| Compound | Symmetry | Functional | Result |
|---|---|---|---|
| Cs2CrCl4 | Cmce | r2SCAN | calculated density 3.39 g cm⁻³; formation energy ΔE_cp relative to the most competing phases -26 meV per atom; cohesive energy (E_coh) 3.40 eV per atom |
| Tl2C15F2 | P321 | r²SCAN+rVV10 | bulk modulus K 99 GPa |